Relaxed structures from a DFT study of S on N's site at the perfect basal screw dislocation in AlN (P63mc)

They can include metastable forms and reference structures, such as a clean host or a free molecule. Learned potentials proposed many of the starting structures, and made any amorphous part.

The defect in the perfect supercell (Al288N287S, charge +1), relaxed in r2SCAN:
576
Lattice="16.144 -14.9349 0 16.144 14.9349 0 0 0 12.4276" pbc="T T T"
N 17.905 -13.012 0
Al 14.342 -12.457 0
N 14.353 -10.56 0
N 19.731 -10.568 0
Al 12.557 -9.971 0
Al 17.937 -9.962 0
N 12.56 -8.072 0
N 17.94 -8.068 0
N 23.318 -8.062 0
Al 8.977 -7.489 0
Al 14.351 -7.477 0
Al 19.731 -7.472 0
N 8.976 -5.586 0
N 14.354 -5.58 0
N 19.732 -5.577 0
N 25.11 -5.579 0
Al 7.185 -5.008 0
Al 12.561 -4.993 0
Al 17.939 -4.986 0
Al 23.317 -4.989 0
N 7.173 -3.099 0
N 12.56 -3.094 0
N 17.939 -3.089 0
N 23.316 -3.09 0
N 28.693 -3.097 0
Al 3.588 -2.933 0
Al 8.976 -2.51 0
Al 14.354 -2.503 0
Al 19.731 -2.499 0
Al 25.108 -2.503 0
S 3.583 -0.67 0
N 8.974 -0.608 0
N 14.354 -0.603 0
N 19.732 -0.599 0
N 25.11 -0.603 0
N 30.482 -0.607 0
Al 7.19 -0.012 0
Al 12.562 -0.017 0
Al 17.939 -0.012 0
Al 23.317 -0.013 0
Al 28.684 -0.016 0
Al 1.505 0.084 0
N 7.173 1.887 0
N 12.555 1.883 0
N 17.938 1.889 0
N 23.319 1.888 0
N 28.698 1.883 0
Al 3.587 2.473 0
Al 8.977 2.476 0
Al 14.35 2.472 0
Al 19.731 2.476 0
Al 25.113 2.472 0
N 8.968 4.373 0
N 14.345 4.371 0
N 19.731 4.381 0
N 25.118 4.371 0
Al 7.182 4.981 0
Al 12.553 4.961 0
Al 17.937 4.963 0
Al 23.324 4.954 0
N 12.55 6.86 0
N 17.937 6.873 0
N 23.328 6.852 0
Al 14.343 7.444 0
Al 8.968 7.458 0
Al 19.731 7.452 0
N 14.344 9.346 0
N 19.73 9.391 0
Al 12.549 9.937 0
Al 17.883 9.872 0
N 17.892 11.767 0
Al 14.338 12.422 0
N 15.241 -13.052 1.556
Al 17.022 -12.428 1.573
N 11.663 -10.563 1.554
N 17.039 -10.545 1.559
Al 15.242 -9.961 1.555
Al 20.629 -9.961 1.554
N 9.871 -8.075 1.554
N 15.248 -8.066 1.553
N 20.627 -8.068 1.553
Al 11.664 -7.484 1.554
Al 17.041 -7.475 1.554
Al 22.421 -7.474 1.554
N 6.3 -5.607 1.557
N 11.665 -5.584 1.554
N 17.043 -5.578 1.553
N 22.42 -5.578 1.554
Al 9.874 -4.999 1.554
Al 15.25 -4.99 1.554
Al 20.628 -4.986 1.554
Al 26.005 -4.992 1.554
N 4.509 -3.168 1.591
N 9.87 -3.097 1.552
N 15.249 -3.091 1.553
N 20.627 -3.088 1.553
N 26.005 -3.093 1.554
Al 6.29 -2.525 1.563
Al 11.666 -2.507 1.553
Al 17.043 -2.5 1.553
Al 22.42 -2.5 1.553
Al 27.796 -2.507 1.555
N 0.843 -0.613 1.577
N 6.326 -0.612 1.584
N 11.666 -0.607 1.553
N 17.043 -0.601 1.553
N 22.421 -0.601 1.553
N 27.798 -0.607 1.555
Al 9.878 -0.018 1.554
Al 15.25 -0.014 1.553
Al 20.628 -0.012 1.553
Al 26.003 -0.016 1.554
Al 31.335 -0.018 1.579
N 4.501 1.923 1.58
N 9.866 1.882 1.554
N 15.247 1.886 1.553
N 20.628 1.889 1.553
N 26.009 1.883 1.554
Al 6.305 2.507 1.557
Al 11.662 2.473 1.554
Al 17.04 2.475 1.553
Al 22.422 2.474 1.554
Al 27.8 2.474 1.554
N 6.284 4.391 1.554
N 11.656 4.372 1.554
N 17.039 4.377 1.552
N 22.422 4.377 1.554
Al 9.866 4.965 1.554
Al 15.241 4.956 1.554
Al 20.629 4.963 1.553
Al 26.013 4.96 1.554
N 9.861 6.863 1.554
N 15.238 6.855 1.554
N 20.63 6.873 1.552
Al 17.03 7.431 1.563
Al 22.437 7.431 1.555
Al 11.655 7.451 1.554
N 17.024 9.328 1.569
N 11.655 9.35 1.554
Al 15.232 9.93 1.558
Al 20.656 9.871 1.598
N 15.235 11.833 1.556
Al 17.024 12.41 1.556
Al 4.628 0.083 1.794
N 17.939 -13.049 3.104
Al 14.342 -12.458 3.112
N 14.352 -10.561 3.108
N 19.729 -10.544 3.112
Al 12.557 -9.971 3.108
Al 17.934 -9.953 3.113
N 12.561 -8.073 3.107
N 17.938 -8.062 3.108
N 23.317 -8.066 3.109
Al 8.976 -7.489 3.109
Al 14.352 -7.479 3.108
Al 19.732 -7.473 3.107
N 8.979 -5.588 3.109
N 14.355 -5.581 3.107
N 19.732 -5.577 3.107
N 25.11 -5.581 3.107
Al 7.189 -5.006 3.113
Al 12.562 -4.994 3.107
Al 17.939 -4.988 3.107
Al 23.317 -4.988 3.107
N 7.186 -3.103 3.112
N 12.56 -3.095 3.106
N 17.939 -3.089 3.106
N 23.316 -3.09 3.107
N 28.692 -3.098 3.109
Al 3.592 -2.526 3.116
Al 8.983 -2.514 3.111
Al 14.354 -2.503 3.107
Al 19.731 -2.499 3.107
Al 25.108 -2.503 3.108
N 8.996 -0.613 3.115
N 14.354 -0.604 3.106
N 19.732 -0.6 3.106
N 25.11 -0.604 3.108
N 30.47 -0.613 3.123
Al 1.786 -0.013 3.114
Al 7.227 -0.017 3.135
Al 12.563 -0.017 3.107
Al 17.939 -0.012 3.106
Al 23.316 -0.014 3.107
Al 28.681 -0.017 3.114
N 7.182 1.883 3.11
N 12.556 1.883 3.107
N 17.938 1.889 3.106
N 23.319 1.887 3.106
N 28.697 1.882 3.108
Al 3.579 2.507 3.128
Al 8.979 2.478 3.11
Al 14.35 2.472 3.108
Al 19.732 2.474 3.107
Al 25.113 2.472 3.107
N 8.968 4.375 3.108
N 14.347 4.372 3.108
N 19.732 4.377 3.106
N 25.117 4.371 3.107
Al 7.179 4.975 3.111
Al 12.554 4.961 3.107
Al 17.935 4.954 3.109
Al 23.323 4.956 3.11
N 12.55 6.86 3.107
N 17.934 6.853 3.111
N 23.326 6.855 3.111
Al 14.343 7.446 3.109
Al 19.727 7.43 3.118
Al 8.967 7.457 3.108
N 14.341 9.347 3.111
N 19.724 9.327 3.124
Al 12.547 9.937 3.109
Al 17.933 9.927 3.111
N 17.94 11.836 3.102
Al 14.337 12.421 3.112
N 3.591 -0.613 3.155
N 15.247 -13.054 4.66
Al 17.036 -12.459 4.664
N 11.663 -10.563 4.661
N 17.042 -10.562 4.661
Al 15.247 -9.969 4.661
Al 20.631 -9.957 4.664
N 9.872 -8.075 4.661
N 15.25 -8.071 4.66
N 20.628 -8.064 4.662
Al 11.665 -7.485 4.661
Al 17.041 -7.474 4.662
Al 22.422 -7.473 4.662
N 6.281 -5.59 4.661
N 11.667 -5.586 4.661
N 17.043 -5.578 4.661
N 22.42 -5.577 4.661
Al 9.875 -5 4.662
Al 15.25 -4.99 4.66
Al 20.628 -4.986 4.66
Al 26.004 -4.993 4.661
N 4.49 -3.105 4.665
N 9.875 -3.1 4.663
N 15.25 -3.091 4.66
N 20.627 -3.089 4.66
N 26.004 -3.094 4.661
Al 6.286 -2.516 4.663
Al 11.669 -2.508 4.662
Al 17.043 -2.501 4.66
Al 22.42 -2.5 4.66
Al 27.796 -2.507 4.662
N 0.892 -0.609 4.659
N 6.284 -0.608 4.664
N 11.672 -0.608 4.663
N 17.043 -0.601 4.66
N 22.42 -0.601 4.66
N 27.794 -0.608 4.665
Al 4.49 -0.018 4.701
Al 9.886 -0.017 4.667
Al 15.251 -0.015 4.66
Al 20.627 -0.013 4.66
Al 26.002 -0.016 4.662
Al 31.382 -0.019 4.664
N 4.486 1.882 4.664
N 9.869 1.882 4.662
N 15.247 1.884 4.66
N 20.628 1.887 4.66
N 26.009 1.884 4.661
Al 6.284 2.479 4.664
Al 11.664 2.474 4.661
Al 17.04 2.472 4.661
Al 22.422 2.471 4.661
Al 27.8 2.473 4.662
N 6.277 4.375 4.66
N 11.657 4.372 4.661
N 17.038 4.371 4.662
N 22.424 4.371 4.662
Al 9.866 4.965 4.661
Al 15.244 4.959 4.661
Al 20.631 4.955 4.663
Al 26.013 4.96 4.661
N 9.861 6.863 4.661
N 15.243 6.86 4.661
N 20.633 6.854 4.664
Al 17.036 7.445 4.663
Al 22.427 7.442 4.662
Al 11.655 7.451 4.661
N 11.653 9.35 4.662
N 17.036 9.348 4.662
Al 15.241 9.934 4.662
Al 20.632 9.926 4.668
N 15.245 11.836 4.66
Al 17.036 12.423 4.661
N 17.939 -13.055 6.214
Al 14.347 -12.462 6.214
N 14.353 -10.564 6.214
N 19.732 -10.558 6.214
Al 12.558 -9.973 6.214
Al 17.937 -9.965 6.214
N 12.562 -8.074 6.214
N 17.939 -8.069 6.214
N 23.316 -8.07 6.214
Al 8.975 -7.489 6.214
Al 14.353 -7.481 6.214
Al 19.731 -7.472 6.214
N 8.974 -5.588 6.214
N 14.356 -5.583 6.214
N 19.731 -5.576 6.214
N 25.108 -5.582 6.214
Al 7.182 -5.003 6.214
Al 12.563 -4.995 6.214
Al 17.939 -4.986 6.214
Al 23.316 -4.988 6.214
N 7.182 -3.1 6.214
N 12.563 -3.096 6.214
N 17.938 -3.088 6.214
N 23.315 -3.09 6.214
N 28.697 -3.097 6.214
Al 3.586 -2.521 6.214
Al 8.979 -2.511 6.214
Al 14.356 -2.504 6.214
Al 19.732 -2.499 6.214
Al 25.108 -2.503 6.214
N 3.579 -0.619 6.214
N 8.979 -0.609 6.214
N 14.357 -0.605 6.214
N 19.732 -0.6 6.214
N 25.107 -0.605 6.214
N 30.489 -0.609 6.214
Al 1.786 -0.02 6.214
Al 7.191 -0.017 6.214
Al 12.568 -0.016 6.214
Al 17.939 -0.014 6.214
Al 23.315 -0.015 6.214
Al 28.693 -0.018 6.214
N 7.178 1.882 6.214
N 12.558 1.883 6.214
N 17.937 1.885 6.214
N 23.319 1.885 6.214
N 28.7 1.882 6.214
Al 3.586 2.482 6.214
Al 8.975 2.475 6.214
Al 14.352 2.473 6.214
Al 19.73 2.471 6.214
Al 25.111 2.472 6.214
N 8.967 4.373 6.214
N 14.348 4.373 6.214
N 19.73 4.371 6.214
N 25.116 4.372 6.214
Al 7.176 4.968 6.214
Al 12.555 4.962 6.214
Al 17.936 4.958 6.214
Al 23.322 4.958 6.214
N 12.552 6.861 6.214
N 17.936 6.86 6.214
N 23.324 6.859 6.214
Al 14.345 7.448 6.214
Al 19.731 7.441 6.214
Al 8.966 7.455 6.214
N 14.345 9.349 6.214
N 19.729 9.344 6.214
Al 12.55 9.938 6.214
Al 17.935 9.932 6.214
N 17.936 11.835 6.214
Al 14.345 12.425 6.214
Al 4.49 -0.018 7.727
N 15.247 -13.054 7.768
Al 17.036 -12.459 7.764
N 11.663 -10.563 7.767
N 17.042 -10.562 7.767
Al 15.247 -9.969 7.766
Al 20.631 -9.957 7.763
N 9.872 -8.075 7.766
N 15.25 -8.071 7.767
N 20.628 -8.064 7.766
Al 11.665 -7.485 7.767
Al 17.041 -7.474 7.766
Al 22.422 -7.473 7.766
N 6.282 -5.59 7.767
N 11.667 -5.586 7.767
N 17.043 -5.578 7.767
N 22.42 -5.577 7.767
Al 9.875 -5 7.765
Al 15.25 -4.99 7.767
Al 20.628 -4.986 7.767
Al 26.005 -4.993 7.767
N 4.49 -3.105 7.763
N 9.875 -3.1 7.765
N 15.25 -3.091 7.768
N 20.627 -3.089 7.768
N 26.004 -3.094 7.767
Al 6.286 -2.516 7.764
Al 11.669 -2.508 7.766
Al 17.043 -2.501 7.768
Al 22.42 -2.5 7.768
Al 27.796 -2.507 7.765
N 0.892 -0.609 7.768
N 6.285 -0.608 7.763
N 11.672 -0.608 7.765
N 17.043 -0.601 7.768
N 22.42 -0.601 7.768
N 27.794 -0.608 7.763
Al 9.886 -0.017 7.761
Al 15.251 -0.015 7.768
Al 20.627 -0.013 7.768
Al 26.002 -0.016 7.765
Al 31.382 -0.019 7.763
N 4.486 1.883 7.764
N 9.869 1.882 7.766
N 15.247 1.884 7.767
N 20.628 1.887 7.768
N 26.009 1.884 7.767
Al 6.284 2.48 7.764
Al 11.664 2.474 7.766
Al 17.04 2.472 7.767
Al 22.422 2.472 7.767
Al 27.8 2.473 7.766
N 6.277 4.375 7.768
N 11.657 4.372 7.767
N 17.038 4.371 7.766
N 22.424 4.371 7.766
Al 9.866 4.965 7.766
Al 15.244 4.959 7.767
Al 20.631 4.955 7.765
Al 26.013 4.96 7.767
N 9.861 6.863 7.767
N 15.243 6.86 7.767
N 20.633 6.854 7.764
Al 17.036 7.445 7.765
Al 22.427 7.442 7.766
Al 11.655 7.451 7.766
N 11.653 9.35 7.766
N 17.036 9.348 7.766
Al 15.241 9.934 7.766
Al 20.632 9.926 7.76
N 15.245 11.836 7.768
Al 17.036 12.423 7.767
N 17.939 -13.049 9.323
Al 14.342 -12.458 9.316
N 14.352 -10.561 9.32
N 19.729 -10.544 9.316
Al 12.557 -9.971 9.32
Al 17.934 -9.953 9.315
N 12.561 -8.073 9.321
N 17.938 -8.062 9.319
N 23.317 -8.066 9.319
Al 8.976 -7.489 9.319
Al 14.352 -7.479 9.32
Al 19.732 -7.473 9.32
N 8.979 -5.588 9.319
N 14.355 -5.581 9.32
N 19.732 -5.577 9.321
N 25.11 -5.581 9.321
Al 7.189 -5.006 9.314
Al 12.562 -4.994 9.32
Al 17.939 -4.988 9.321
Al 23.317 -4.988 9.321
N 7.186 -3.103 9.315
N 12.56 -3.095 9.321
N 17.939 -3.09 9.321
N 23.316 -3.09 9.321
N 28.692 -3.098 9.319
Al 3.592 -2.526 9.312
Al 8.983 -2.514 9.317
Al 14.354 -2.503 9.321
Al 19.731 -2.499 9.321
Al 25.108 -2.503 9.32
N 3.592 -0.613 9.273
N 8.996 -0.613 9.312
N 14.354 -0.604 9.321
N 19.732 -0.6 9.322
N 25.11 -0.604 9.32
N 30.47 -0.613 9.305
Al 1.786 -0.013 9.314
Al 7.227 -0.017 9.292
Al 12.563 -0.017 9.321
Al 17.939 -0.012 9.321
Al 23.316 -0.014 9.321
Al 28.681 -0.017 9.314
N 7.182 1.883 9.318
N 12.556 1.883 9.321
N 17.938 1.889 9.322
N 23.319 1.887 9.321
N 28.697 1.882 9.319
Al 3.579 2.507 9.299
Al 8.979 2.478 9.318
Al 14.35 2.472 9.32
Al 19.732 2.475 9.321
Al 25.113 2.472 9.32
N 8.968 4.375 9.32
N 14.347 4.372 9.32
N 19.732 4.377 9.322
N 25.117 4.371 9.321
Al 7.179 4.975 9.316
Al 12.554 4.961 9.32
Al 17.935 4.954 9.318
Al 23.323 4.956 9.318
N 12.55 6.86 9.32
N 17.934 6.853 9.316
N 23.326 6.855 9.317
Al 14.343 7.446 9.319
Al 19.727 7.43 9.31
Al 8.967 7.457 9.32
N 14.341 9.347 9.317
N 19.724 9.327 9.304
Al 12.547 9.937 9.319
Al 17.933 9.927 9.316
N 17.94 11.836 9.326
Al 14.337 12.421 9.316
Al 4.628 0.083 10.634
N 4.509 -3.169 10.837
N 6.326 -0.613 10.843
Al 31.335 -0.018 10.849
N 4.501 1.923 10.848
Al 20.656 9.87 10.83
N 15.241 -13.052 10.871
Al 17.022 -12.428 10.855
N 11.663 -10.563 10.874
N 17.039 -10.545 10.869
Al 15.242 -9.961 10.873
Al 20.629 -9.961 10.874
N 9.871 -8.075 10.874
N 15.248 -8.066 10.874
N 20.627 -8.068 10.875
Al 11.664 -7.484 10.874
Al 17.041 -7.475 10.874
Al 22.421 -7.474 10.873
N 6.3 -5.607 10.87
N 11.665 -5.584 10.874
N 17.043 -5.578 10.875
N 22.42 -5.578 10.874
Al 9.874 -4.999 10.874
Al 15.25 -4.99 10.874
Al 20.628 -4.986 10.874
Al 26.005 -4.992 10.874
N 9.87 -3.097 10.875
N 15.249 -3.091 10.874
N 20.627 -3.088 10.874
N 26.005 -3.093 10.874
Al 6.29 -2.525 10.865
Al 11.666 -2.507 10.874
Al 17.043 -2.5 10.874
Al 22.42 -2.5 10.874
Al 27.796 -2.507 10.873
N 0.843 -0.613 10.851
N 11.666 -0.607 10.875
N 17.043 -0.601 10.874
N 22.421 -0.601 10.875
N 27.798 -0.607 10.873
Al 9.878 -0.018 10.874
Al 15.25 -0.014 10.874
Al 20.628 -0.012 10.875
Al 26.003 -0.016 10.874
N 9.866 1.882 10.874
N 15.247 1.886 10.874
N 20.628 1.889 10.875
N 26.01 1.883 10.874
Al 6.305 2.507 10.87
Al 11.662 2.473 10.874
Al 17.04 2.475 10.875
Al 22.422 2.474 10.874
Al 27.8 2.474 10.873
N 6.284 4.391 10.874
N 11.656 4.372 10.874
N 17.039 4.377 10.876
N 22.422 4.377 10.873
Al 9.866 4.965 10.874
Al 15.241 4.956 10.874
Al 20.629 4.963 10.874
Al 26.013 4.96 10.874
N 9.861 6.863 10.874
N 15.238 6.855 10.874
N 20.63 6.873 10.876
Al 17.03 7.431 10.864
Al 22.437 7.431 10.872
Al 11.655 7.451 10.874
N 17.024 9.328 10.859
N 11.655 9.35 10.874
Al 15.232 9.93 10.869
N 15.235 11.833 10.872
Al 17.024 12.41 10.872
